Simulation summary

Compound & Symmetry & measured & Theory & Remark & Result \\
\hline
C$_{10}$H$_{15}$Cl & No. 2 & - & r2SCAN+rVV10 & - & band-gap shift per unit pressure 25.9 meV/GPa; theoretical band gap volume deformation potential -0.29 eV; theoretical hydrostatic deformation potential of the lowest direct gap (dE/d ln V) 0.54 eV; bulk modulus of elasticity 11.0 GPa \\
CaLa5Ag6 & Cmmm & - & r2SCAN & - & ε$_{2}$ at 3 eV excluding the intraband (Drude) term 7.0; ε$_{2}$ at 5 eV excluding the intraband (Drude) term 6.1 \\
Hf$_{2}$Zr$_{13}$ & No. 2 & - & r2SCAN & - & enthalpy of formation 0.0 eV per atom \\
MgPdZn$_{6}$ & No. 12 & - & r2SCAN & elastically unstable & elastic stiffness C46 12.9 GPa \\
dysprosium (Dy) & No. 166 & Dy (P63/mmc): shear modulus = 25.4 GPa (low reliability), density = 8.54 g/cm³ (298 K), bulk modulus = 38.4 GPa (measurement temperature between 1 and 300 K); Dy (hcp, P63/mmc): Young's modulus = 63.1 GPa, Poisson's ratio = 0.247 (300 K) & r2SCAN & - & elastic shear modulus 28.1 GPa; Young's modulus of elasticity 68.7 GPa; Poisson ratio (ν) 0.22; density ρ 8.45 g/cm³; bulk modulus of elasticity 41.2 GPa; universal elastic anisotropy index 0.24 \\
CuZnRhO$_{4}$ & No. 74 & - & r2SCAN & - & elastic stiffness C11 264 GPa; elastic stiffness C12 131 GPa; elastic stiffness C13 157 GPa; elastic stiffness C22 303 GPa; elastic stiffness C23 158 GPa; elastic stiffness C33 238 GPa \\
inverse perovskite Dy$_{3}$InN & - & - & r2SCAN & - & mean interband ε″ (800–2500 nm) 3.9 \\
TaVRuGa & No. 216 & - & r2SCAN & - & volume-normalised absorption cross-section of a small spherical particle in water over 400–700 nm 5.4 μm²/μm³; volume-normalised absorption cross-section of a small spherical particle in water over 700–1350 nm 0.54 μm²/μm³ \\
tusionite (MnSn(BO$_{3}$)$_{2}$) & - & density = 4.81 g/cm³ (tusionite) & r2SCAN+U & - & elastic shear modulus 73.0 GPa; Young's modulus of elasticity 189 GPa; Poisson ratio (ν) 0.29; density ρ 4.77 g/cm³; bulk modulus of elasticity 146 GPa; universal elastic anisotropy index 0.84 \\
In$_{2}$AlSbSe$_{6}$ & No. 15 & - & r2SCAN+rVV10 shifted to the HSE06 gap & - & zero-frequency electronic refractive index 2.70; electronic contribution to the dielectric constant 7.30; real part of the complex refractive index at 589 nm 3.12; long-wavelength birefringence 0.253; 589 nm birefringence 0.457; absorption threshold for vertical transitions at α = 1 μm⁻¹ 2.21 eV \\
Co$_{2}$Ti$_{3}$Sb(PO$_{4}$)$_{6}$ & No. 1 & - & r2SCAN+U & - & average net Bader charge per Co atom 1.52 e; average net Bader charge per Ti atom 2.39 e; average net Bader charge per Sb atom 2.14 e; average net Bader charge per P atom 3.90 e; average net Bader charge per O atom -1.49 e \\
ScMg$_{2}$In$_{4}$ & No. 65 & - & r2SCAN & - & real dielectric function ε$_{1}$(633 nm) -9.6; dielectric loss factor ε″ at 633 nm wavelength 21 \\
Sc$_{2}$ZrPtO & No. 123 & - & r2SCAN & - & reflection dip wavelength λ$_{dip}$ 620 nm; R$_{min}$ at the reflectivity dip 47 % \\
antimony telluride (Sb$_{2}$Te$_{3}$) & No. 12 & - & r2SCAN+rVV10 & - & electron effective mass at 2° from the a axis 0.11 m_0; effective electron mass in the b direction 0.17 m_0; m$_{e}$* at 2° from the ab-plane normal 0.38 m_0 \\
TlPdGaF$_{6}$ & No. 149 & - & r2SCAN & - & net spin moment 0.0 μ_B/atom \\
YNi$_{3}$Be$_{2}$ & No. 191 & - & r2SCAN & - & reflectance at a wavelength of 450 nm 44 %; reflectance at a wavelength of 550 nm 63 %; reflectance at a wavelength of 633 nm 73 %; reflectance at a wavelength of 650 nm 73 % \\
Y$_{2}$AgIn$_{2}$ & No. 12 & - & r2SCAN & - & elastic stiffness C46 1.8 GPa \\
V$_{2}$Se$_{3}$ & No. 2 & - & r2SCAN & - & magnetic ordering (Curie) temperature 332 K; mean-field ordering temperature 729 K; paramagnetic Curie temperature θ$_{p}$ 686 K; bandwidth of spin-wave excitations 349 meV; D$_{sw}$ 237 meV Å²; exchange stiffness 3.8 pJ/m \\
ordered Mg$_{0.5}$Cd$_{0.5}$Te & No. 26 & - & r2SCAN+rVV10 & - & electron mass parallel to the a-axis 0.16 m_0; electron m* (∥ c) 0.16 m_0; effective electron mass in the b direction 0.19 m_0 \\
HfHSeI & No. 160 & - & r2SCAN+rVV10 & - & n(Hf 5d) per atom summed over filled states 2.9; n(H 1s) per atom summed over filled states 1.1; mean energy of the filled hydrogen 1s states measured from the valence band edge -4.88 eV; n(Se 4p) per atom summed over filled states 4.5; mean energy of the filled selenium 4p states measured from the valence band edge -2.17 eV; n(I 5p) per atom summed over filled states 5.1 \\
LaBi$_{2}$O$_{4}$Br & No. 123 & - & r2SCAN & - & average net Bader charge per La atom 2.19 e; average net Bader charge per Bi atom 1.87 e; average net Bader charge per O atom -1.30 e; average net Bader charge per Br atom -0.72 e \\
CaCuCrS3 & P21/m & - & r2SCAN & - & average spin moment per Cr atom including induced moments 3 Bohr magnetons \\
Mg$_{2}$RhZn$_{6}$ & No. 164 & - & r2SCAN & - & enthalpy of formation -0.2 eV per atom \\
K$_{2}$MgU$_{2}$Se$_{6}$ & No. 12 & - & r2SCAN+rVV10 & - & V/N 30 A^3/atom \\
Sr$_{4}$YIn$_{5}$ & No. 123 & - & r2SCAN & - & CIELAB lightness L* 81; colour parameter a* 3; b* value -2; C* 4 \\
BaRhPt$_{2}$Ga$_{4}$ & No. 166 & - & r2SCAN & - & n(Ga 4s) per atom summed over filled states 1.2; band center ε_4s − E$_{F}$ of occupied Ga states -6.78 eV; n(Ga 4p) per atom summed over filled states 2.2; band center ε_4p − E$_{F}$ of occupied Ga states -3.75 eV \\
AgVTeO6 & P-31c & - & r2SCAN+SOC & - & r2SCAN band gap with spin-orbit coupling 0.15 eV \\
Ba13Bi11O36 & P-1 & - & r2SCAN & - & enthalpy of formation -2.0 eV per atom \\
AgGa$_{4}$Bi & No. 12 & - & r2SCAN & - & DOS at E$_{F}$ 0.29 per eV per atom \\
K4VF6 & R-3c & - & r2SCAN+U & - & enthalpy of formation -3.0 eV per atom \\
LaAgSi$_{2}$ & No. 63 & - & r2SCAN & - & volume-normalised absorption cross-section of a small spherical particle in water over 400–700 nm 14 μm²/μm³; volume-normalised absorption cross-section of a small spherical particle in water over 700–1350 nm 6.3 μm²/μm³ \\
Cr2B & I4/mcm & - & r2SCAN & - & average net Bader charge per Cr atom 0.55 e; average net Bader charge per B atom -1.11 e \\